DFT results

1. monoclinic ZrO2 (P21/c), Cl on O's site next to Ta on Zr's site, charge -1, spin 1/2, on the O site with 3 Zr at a mean 2.09 Å, about C1 symmetry, nucleus: Zr with 7 O at 2.07 to 2.30 Å, 3.39 Å from the atom with the most spin: PBEsol on HSE06 geometries (remark: hardly checked against measurements for such a metal; this charge is never the stable one; the isotropic part is numerically unsure by about 3 MHz; the isotropic part lacks core polarization) ⁹¹Zr isotropic hyperfine coupling constant -6.32 MHz